Calculated properties

With r2SCAN+rVV10, we obtain for MoOCl4 adsorbed on a full inhibitor layer of pyridine (bound by pyridine → C5H4N* + ½ H2; 4.7 per nm²), less one molecule per cell, on clean tungsten (110) surface (1.48 nm² cell) (remark: the inhibitors move aside, over an unknown barrier) a shortest distance from the molecule's Cl to the surface's W of 2.51 Å, a shortest distance from the molecule's O to the surface's W of 2.05 Å, a height of the precursor's Mo above the undisturbed layer's top heavy atom of -1.2 Å and a net Bader charge of the adsorbed molecule of -1.99 e.